First-principles data

The (11-20) surface of CaZrO3 (space group R3c) (11.3 Å film) was studied in PBEsol, where its theoretical direct gap E<sub>g</sub>,dir equals 3.913 eV.

Within r2SCAN, a neutral Cr vacancy defect (Vac<sub>Cr</sub>) in cubic CrNb<sub>3</sub> (space group Fm-3m) (Nb-rich case, periodic cell with 32 atoms) is found to have an E<sub>form</sub> of 3.06 eV.

Within r²SCAN+D3(BJ), a 2D sheet of rhombohedral SnTe<sub>2</sub> (space group R-3m) (layer number N = 1) (remark: doubtful: this method may have relaxed the cell to another structure than the given one) is found to have a near-Fermi-level density of states (DOS, window half-width ≈ 0.2 eV) of 0.327 states/eV per atom.

The (100) surface of CdHg4SSe4 (space group Imm2) (8.6 Å film) was studied in mBEEF, where its ionisation energy equals 5.81 eV.

Within r²SCAN+D3(BJ), a neutral Se vacancy defect (Vac<sub>Se</sub>) (site 1 of 6) in trigonal Hf<sub>5</sub>S<sub>2</sub>Se<sub>6</sub>Te<sub>2</sub> (space group P3m1) (45-atom supercell) is found to have a near-Fermi-level density of states (DOS, window half-width ≈ 0.4 eV) of 0.288 states/eV per atom.

tetragonal Hf<sub>3</sub>P (space group I-4) was studied in PET-OMat-S (machine-learned potential), where its C<sub>44</sub> equals 67.64 GPa and its Poisson's ratio (Voigt–Reuss–Hill average) equals 0.274.

Within PBEsol, a neutral Se vacancy defect (Vac<sub>Se</sub>) (next to 2 Cd, 1 Mg and 1 Zn) in monoclinic ZnCdMgSe<sub>3</sub> (space group Cm) (36-atom supercell) is found to have a theoretical largest E<sub>g</sub> near the Fermi energy of 1.609 eV and a theoretical gap between the highest occupied and lowest unoccupied levels of 1.609 eV.

Within PBEsol, a neutral Ni-on-Ti antisite in Ti6Ni7Al16 (space group Fm-3m) (29-atom cell, from the pure elements) is found to have an E<sub>form</sub> of 0.79 eV.

Within PBEsol, a neutral Si vacancy defect (Vac<sub>Si</sub>) in orthorhombic Ga<sub>2</sub>Ta<sub>5</sub>Si (space group Fmmm) (supercell size: 32 atoms, reference: pure elements) (remark: doubtful: it relaxed to a cell whose proportions differ from the given one's by over 8%) is found to have an E<sub>form</sub> of 5.43 eV.

CdI2-type CaI<sub>2</sub> (space group P-3m1) was studied in LDA, where its CBM effective mass equals 0.72 m₀.

Within r2SCAN, a neutral Y vacancy defect (Vac<sub>Y</sub>) in tetragonal Cu<sub>2</sub>YLa (space group P4/mmm) (32-atom supercell) is found to have a near-Fermi-level density of states (DOS, window half-width ≈ 0.4 eV) of 0.782 states/eV per atom.

The (1 0 0) facet of orthorhombic HgCd<sub>4</sub>SSe<sub>4</sub> (space group Imm2) (d<sub>slab</sub> = 4.3 Å) was studied in PBEsol, where its electron affinity χ equals 4.08 eV.